transition-state theory on r²SCAN+rVV10 predicts that the reaction Ru(EtCp)2 → Ru(EtCp)* + EtCp* (Ru(EtCp)2 = bis(ethylcyclopentadienyl)ruthenium) at a full inhibitor layer of butylphosphonic acid (bound by BuPO3H2 → PC4H10O3* + ½ H2; 5.9 per nm²) on clean (110) surface of molybdenum (1.54 nm² periodic slab, gas held at 10 Pa) (remark: not checked against measurements; a structure isn't fully relaxed; a surface atom is drawn up, over an unknown barrier; from a constrained structure, not a true saddle; its electronic state is in doubt; the final products' energy is unknown; with estimated vibrations) has a common logarithm of the net per-site reaction rate in s⁻¹ at 150 °C, competition from other reactions ignored of -106.0, a common logarithm of the net per-site reaction rate in s⁻¹ at 250 °C, competition from other reactions ignored of -86.0 and a common logarithm of the net per-site reaction rate in s⁻¹ at 350 °C, competition from other reactions ignored of -72.4.
transition-state theory on rev-vdW-DF2//r²SCAN+rVV10 predicts that the reaction Hf(NMe2)4 → Hf(NMe2)3* + NMe2* (Hf(NMe2)4 = tetrakis(dimethylamido)hafnium) at a full inhibitor layer of pivalic acid (bound by tBuCOOH → C5H9O2* + ½ H2; 3.4 per nm²) on bare Cu(111) (1.48 nm² cell, gas at 10 Pa) (remark: not checked against measurements; a higher saddle may lie on the way; an unconfirmed saddle; the inhibitors move aside, over an unknown barrier; the product can fall back, so it assumes a further step that takes 1 s; with estimated vibrations) has a common logarithm of the net per-site reaction rate in s⁻¹ at 150 °C, competition from other reactions ignored of -42.6, a common logarithm of the net per-site reaction rate in s⁻¹ at 250 °C, competition from other reactions ignored of -38.0 and a common logarithm of the net per-site reaction rate in s⁻¹ at 350 °C, competition from other reactions ignored of -34.8.
transition-state theory on r²SCAN+rVV10 gives the reaction O-H* + SiMe3(NHSiMe3) → O-SiMe3* + SiMe3(NH2) (SiMe3(NHSiMe3) = hexamethyldisilazane) on amorphous SiO$_2$ surface bearing 4.1 OH groups per nm² (1.45 nm² periodic slab, gas held at 10 Pa) (remark: this method missed its lab check on sticking probabilities; one patch of a glass that a learned potential made; the reference surface relaxed to a lower form; the slab has a lower form) a common logarithm of the net per-site reaction rate in s⁻¹ at 150 °C, competition from other reactions ignored of 1.9, a common logarithm of the net per-site reaction rate in s⁻¹ at 250 °C, competition from other reactions ignored of 0.9, a common logarithm of the net per-site reaction rate in s⁻¹ at 350 °C, competition from other reactions ignored of 0.2 and a common logarithm of the net per-site reaction rate in s⁻¹ at 450 °C, competition from other reactions ignored of -0.3.
transition-state theory on rev-vdW-DF2//r²SCAN+rVV10 gives the reaction Hf(NMe2)4 → HfC8H24N4(H)* (in which the surface's O-H bond parts, with what it took from the surface in brackets; Hf(NMe2)4 = tetrakis(dimethylamido)hafnium) at a full inhibitor layer of butylphosphonic acid (bound by BuPO3H2 + OH* → PC4H10O3* + H2O; 3.3 per nm²), less one molecule per cell, on amorphous HfO$_2$ surface bearing 6.7 OH groups per nm² (1.19 nm² periodic slab, gas held at 10 Pa) (remark: not checked against measurements; from a constrained structure, not a true saddle; one patch of a glass that a learned potential made; the product can fall back, so it assumes a further step that takes 1 s; with estimated vibrations) a common logarithm of the net per-site reaction rate in s⁻¹ at 150 °C, competition from other reactions ignored of -5.2, a common logarithm of the net per-site reaction rate in s⁻¹ at 250 °C, competition from other reactions ignored of -8.2 and a common logarithm of the net per-site reaction rate in s⁻¹ at 350 °C, competition from other reactions ignored of -10.2.
transition-state theory on r²SCAN+rVV10 gives the reaction Hf(NMe2)4 → C8H23HfN4* + H* (by C-H scission; Hf(NMe2)4 = tetrakis(dimethylamido)hafnium) at a full inhibitor layer of hexamethyldisilazane (bound by SiMe3(NHSiMe3) → Si2C6H18N* + ½ H2; 2.0 per nm²) on clean (110) surface of tungsten (1.48 nm² periodic slab, gas held at 10 Pa) (remark: not checked against measurements; a product has no bond to the surface, and might desorb; an unconfirmed saddle; assumes that the H is carried off; the inhibitors move aside, over an unknown barrier; with estimated vibrations) a common logarithm of the net per-site reaction rate in s⁻¹ at 150 °C, competition from other reactions ignored of -14.2, a common logarithm of the net per-site reaction rate in s⁻¹ at 250 °C, competition from other reactions ignored of -12.8 and a common logarithm of the net per-site reaction rate in s⁻¹ at 350 °C, competition from other reactions ignored of -11.8.
transition-state theory on r²SCAN+rVV10 predicts that the reaction [C6H6N]* + MoOF4 → F* + [C6H6N]MoOF3 at a full inhibitor layer of aniline (bound by aniline + OH* → C6H6N* + H2O; 4.5 per nm²), less one molecule per cell, on amorphous Al$_2$O$_3$ surface bearing 7.2 OH groups per nm² (1.11 nm² periodic slab, gas held at 10 Pa) (remark: not checked against measurements; from a constrained structure, not a true saddle; in the adsorbed product the ligand only bridges to the surface; its electronic state is in doubt; one patch of a glass that a learned potential made; the slab has a lower form; with estimated vibrations) has a common logarithm of the net per-site reaction rate in s⁻¹ at 250 °C, competition from other reactions ignored of 0.7, a common logarithm of the net per-site reaction rate in s⁻¹ at 400 °C, competition from other reactions ignored of 0.3 and a common logarithm of the net per-site reaction rate in s⁻¹ at 550 °C, competition from other reactions ignored of 0.1.
transition-state theory on ωB97M-V//r²SCAN+rVV10 predicts that the reaction Si-H* + PH2(tBu) → Si-PH(tBu)* + H2 (PH2(tBu) = (tert-butyl)phosphine) on Si(100)-(2×1) with H-Si-Si-H surface dimers (one H per dimer atom) (1.18 nm² periodic slab, gas held at 10 Pa) (remark: r2SCAN+rVV10 missed its lab check on sticking probabilities; with estimated vibrations) has a common logarithm of the net per-site reaction rate in s⁻¹ at 150 °C, competition from other reactions ignored of -22.3, a common logarithm of the net per-site reaction rate in s⁻¹ at 250 °C, competition from other reactions ignored of -18.1, a common logarithm of the net per-site reaction rate in s⁻¹ at 350 °C, competition from other reactions ignored of -15.1 and a common logarithm of the net per-site reaction rate in s⁻¹ at 450 °C, competition from other reactions ignored of -13.0.
transition-state theory on optB88-vdW//r²SCAN+rVV10 gives the reaction Ru(tmm)(CO)3 → Ru(tmm)(CO)2* + CO (Ru(tmm)(CO)3 = tricarbonyl(trimethylenemethane)ruthenium) at a full inhibitor layer of benzotriazole (bound by benzotriazole + NH2* → C6H4N3* + NH3; 3.4 per nm²), less one molecule per cell, on amorphous Si$_3$N$_4$ with 4.3 NH$_2$ and 4.3 NH per 100 Å² of surface (1.16 nm² periodic slab, gas held at 10 Pa) (remark: not checked against measurements; an unconfirmed saddle; its edge-sharing tetrahedra may be unusually reactive; one patch of a glass that a learned potential made; the slab has a lower form; with estimated vibrations) a common logarithm of the net per-site reaction rate in s⁻¹ at 150 °C, competition from other reactions ignored of -10.5, a common logarithm of the net per-site reaction rate in s⁻¹ at 250 °C, competition from other reactions ignored of -8.5 and a common logarithm of the net per-site reaction rate in s⁻¹ at 350 °C, competition from other reactions ignored of -7.2.
transition-state theory on optB88-vdW//r²SCAN+rVV10 gives the reaction O-[C5H13O2Si]* + Ru(EtCp)2 → O-Ru(EtCp)* + [C5H13O2Si]EtCp (Ru(EtCp)2 = bis(ethylcyclopentadienyl)ruthenium) at a full inhibitor layer of trimethoxy(propyl)silane (bound by Si(nPr)(OMe)3 + H* → SiC5H13O2* + CH4O; 1.6 per nm²) on amorphous Ta$_2$O$_5$ surface bearing 4.7 OH groups per nm² (1.27 nm² periodic slab, gas held at 10 Pa) (remark: not checked against measurements; a higher saddle may lie on the way; from a constrained structure, not a true saddle; one patch of a glass that a learned potential made; the products lie above the transition state; the slab has a lower form; with estimated vibrations) a common logarithm of the net per-site reaction rate in s⁻¹ at 150 °C, competition from other reactions ignored of -43.1, a common logarithm of the net per-site reaction rate in s⁻¹ at 250 °C, competition from other reactions ignored of -33.9 and a common logarithm of the net per-site reaction rate in s⁻¹ at 350 °C, competition from other reactions ignored of -27.8.
transition-state theory on r²SCAN+rVV10 predicts that the reaction C6H11O* + H* → C6H12O at a full inhibitor layer of 3-hexyne (bound by hexyne + H* → C6H11*; 2.8 per nm²) on Cu$_2$O(100) with bridging OH at an areal density of 5.6/nm², standing in for copper's native oxide (1.43 nm² surface unit cell) (remark: this method missed its lab check on layers' densities and losses) has a common logarithm of the net per-site reaction rate in s⁻¹ at 150 °C, competition from other reactions ignored of -15.0, a common logarithm of the net per-site reaction rate in s⁻¹ at 250 °C, competition from other reactions ignored of -8.5, a common logarithm of the net per-site reaction rate in s⁻¹ at 350 °C, competition from other reactions ignored of -4.0 and a common logarithm of the net per-site reaction rate in s⁻¹ at 450 °C, competition from other reactions ignored of -0.8.
transition-state theory on rev-vdW-DF2//r²SCAN+rVV10 gives the reaction MoO2Cl2 → MoOCl2* + O* at a full inhibitor layer of acetic acid (bound by AcOH → C2H3O2* + ½ H2; 7.6 per nm²), less one molecule per cell, on clean (0001) surface of ruthenium (1.57 nm² periodic slab, gas held at 10 Pa) (remark: not checked against measurements; an unconfirmed saddle; the adsorbed precursor is ionized, so this holds only at about one per cell; the product can fall back, so it assumes a further step that takes 1 s; with estimated vibrations) a common logarithm of the net per-site reaction rate in s⁻¹ at 250 °C, competition from other reactions ignored of -14.4, a common logarithm of the net per-site reaction rate in s⁻¹ at 400 °C, competition from other reactions ignored of -14.2 and a common logarithm of the net per-site reaction rate in s⁻¹ at 550 °C, competition from other reactions ignored of -14.0.
transition-state theory on optB88-vdW//r²SCAN+rVV10 predicts that the reaction MoCp2H2 → C10H11Mo* + H* (by C-H scission; MoCp2H2 = bis(cyclopentadienyl)dihydridomolybdenum) on clean (111) surface of platinum (1.07 nm² periodic slab, gas held at 10 Pa) (remark: r2SCAN+rVV10 missed its lab check on sticking probabilities; assumes that the H is carried off; its electronic state is in doubt; the adsorbed molecule has a nearly broken bond; with estimated vibrations) has a common logarithm of the net per-site reaction rate in s⁻¹ at 150 °C, competition from other reactions ignored of 4.2, a common logarithm of the net per-site reaction rate in s⁻¹ at 250 °C, competition from other reactions ignored of 4.2, a common logarithm of the net per-site reaction rate in s⁻¹ at 350 °C, competition from other reactions ignored of 4.1 and a common logarithm of the net per-site reaction rate in s⁻¹ at 450 °C, competition from other reactions ignored of 4.1.